Ti2C (Fd-3m), dilute Si solute
functional: r2SCAN meta-GGA
remark: it replaces C
ΔH<sub>soln</sub> (at solute saturation): 3.22 eV
volume change of the host lattice: 10.6 Å³ per solute atom
vacancy–solute binding energy at the most strongly binding neighbor site: 0.31 eV

TaW<sub>7</sub> (No. 229), isolated Sn solute atom
functional: r2SCAN meta-GGA
remark: it replaces W
ΔH<sub>soln</sub> (at solute saturation): 1.82 eV
volume change of the host lattice: 3.8 Å³ per solute atom

Y<sub>5</sub>Pd<sub>2</sub>In<sub>4</sub> (No. 55), isolated Cr solute atom
functional: r2SCAN meta-GGA
remark: it replaces In
ΔH<sub>soln</sub> (at solute saturation): 0.64 eV
volume change of the host lattice: -1.9 Å³ per solute atom
solute magnetic moment: 4.0 μB

Ti<sub>3</sub>B<sub>4</sub> (No. 71), isolated Ge solute atom
functional: r2SCAN meta-GGA
remark: it replaces B
ΔH<sub>soln</sub> (at solute saturation): 2.18 eV
volume change of the host lattice: 10.4 Å³ per solute atom